Within HSE06 on r2SCAN geometries, an O atom (of a hydroxyl; neighbours Zn at 2.05 Å (which has 4 O), In at 2.16 Å (5 O); H at 0.962 Å; 0.96 Å from the defect) at interstitial H (charge -1; as a hydroxyl; nearest metals Zn at 2.7 Å, In at 2.8 Å, Ga at 2.8 Å, In at 3.0 Å and Zn at 3.1 Å) in InGaZnO$_4$ (amorphous, low density, 5.24 g/cm³) (remark: such values missed their lab check; a learned potential made the glass; metals trap two of the electrons, and in HSE06 such forms are almost never as stable as charge +1; includes a lasting rearrangement of the glass) is found to have a quadrupole coupling C_Q of ¹⁷O of -7.34 MHz and a field-gradient asymmetry η of 0.59.